First-principles data

At the LDA level, the (100) surface of BaIn3Bi [I4mm] (4.9 Å film) (remark: doubtful: the cells may differ in a second way, such as a distortion that only some of them made, so their differences needn't come from the stated change) shows a density of states within about 0.2 eV of the Fermi energy of 0.427 states/eV per atom.
According to PBEsol, W substituting for Ta (site 4 of 5) in Ta7Mo [Pmmm] (1 in 28) has a substitution energy E_sub of -0.08 eV.
At the PBEsol level, neutral interstitial Y (Yᵢ) in YIrBi [P31m] (27-atom cell, from the pure elements) shows a defect formation energy of 2.13 eV.
According to TASK, BaMgAsH(112̄0) surface [P3m1] (4.5 Å film) has a calculated bandgap of 2.52 eV.
At the r²SCAN level, La₂Ni₂GeSi [P6̄m2] shows a lattice parameter a of 4.083 Å, a unit-cell parameter c of 8.698 Å, a volumetric mass density of 6.558 g/cm3, an average nearest-neighbor distance of 2.635 Å and a minimum interatomic distance of 2.357 Å.
At the HSE06 level, K5H4F [Immm] shows a lattice parameter a of 3.954 Å, a cell length b of 5.592 Å and a unit-cell parameter c of 19.82 Å.
At the HSE06 level, Rb₂KAs(0001) surface [P6₃/mmc] (10.7 Å film) shows a surface energy γ of 0.15 J/m^2.
At the MACE-MPA-0 (machine-learned potential) level, Co₃Pd [P6₃/mmc] shows a modulus of rigidity (Hill average) of 82.12 GPa, a Young's modulus (Voigt–Reuss–Hill average) of 214.1 GPa, an elastic constant C11 of 297.0 GPa, an elastic constant C12 of 131.1 GPa, an elastic constant C13 of 110.8 GPa and an elastic constant C33 of 338.3 GPa.
At the r²SCAN level, Sc₄SbTe₃(100) surface [I4/mmm] (11.6 Å film) shows a surface energy γ of 0.36 J/m^2.
According to r2SCAN+D3(BJ)-ATM, SrSiO₃(010) surface [Pna2₁] (22.5 Å film) has an electron affinity χ of 1.15 eV.
According to HSE06, a neutral Fe vacancy in DyFe4Cu3O12 [Im-3] (40-atom cell) (remark: doubtful: the run may have ended in a false, metastable or unconverged electronic or spin state) has a density of states within about 0.4 eV of the Fermi energy of 0.221 states/eV per atom, a spin polarization around the Fermi energy of -100 % and a largest local magnetic moment (spin contribution) of 5.204 μ_B.
At the HSE06 level, neutral C in an interstitial position (Cᵢ) in HfPd₁₄Al [P4/mmm] (32-atom cell, from the pure elements) (remark: doubtful: it includes the strain energy of another functional's geometry) shows a defect formation energy of 0.41 eV.
According to LDA, Ca₃SnSe₄(110) surface [P4/mmm] (11.8 Å film) has an electron affinity χ of 2.79 eV.
According to LDA, SnPb₅S₃TeSe₂ [Cm] (remark: doubtful: it includes the strain energy of another functional's geometry) has a formation energy per atom of -0.48 eV atom⁻¹.
According to PBEsol, Ra on the Rb site (Ra_Rb) in RbCuO [I4/mmm] (1 in 12) has a calculated largest Eg near the Fermi energy of 1.003 eV and a calculated HOMO-LUMO energy gap ΔEHL of 0.000 eV.
At the HSE06 level, In₅P₃As₂(112̄0) surface [R3̄m] (5.8 Å film) shows a workfunction of 4.61 eV.